Computed values

Calculations on SrNi2Sn2 in P4/nmm with r2SCAN+rVV10, from the optical spectrum yield an ωp,intra of 4.48 eV.
Calculations on cubic SrPt6P2 in Pa-3, #205 with r2SCAN, from the optical spectrum yield an ωp,intra of 1.94 eV.
With r2SCAN, from the optical spectrum, we obtain for orthorhombic YNiIr2Si2 in Imma, #74 an ωp,intra of 2.92 eV.
Calculations on MgZr2N in R-3m with r2SCAN, from the optical spectrum yield an ωp,intra of 3.57 eV.
Calculations on orthorhombic Zr2PtSi2 in Immm, #71 with r2SCAN, from the optical spectrum yield an ωp,intra of 4.27 eV.
With r2SCAN, from the optical spectrum, we obtain for In11S16 in P-4m2 an ωp,intra of 1.91 eV.
Calculations on monoclinic RhZn6 in C2/c, #15 with r2SCAN, from the optical spectrum yield an ωp,intra of 5.33 eV.
Calculations on monoclinic Mn4FeGe in C2/m, #12 (wavelength: 633, thickness: 10) with r2SCAN, from the optical spectrum yield an ωp,intra of 2.38 eV.
Calculations on Ti4O5 in I4/m (wavelength: 633, thickness: 10) with r2SCAN, from the optical spectrum yield an ωp,intra of 4.62 eV.
With r2SCAN, from the optical spectrum, we obtain for monoclinic Y2AgAl3 in Cm, #8 an ωp,intra of 3.32 eV.
With r2SCAN, from the optical spectrum, we obtain for orthorhombic PrSn2 in Cmmm, #65 an ωp,intra of 3.16 eV.
With r2SCAN, from the optical spectrum, we obtain for rhombohedral Y4Bi3Te in R-3m, #166 an ωp,intra of 3.14 eV.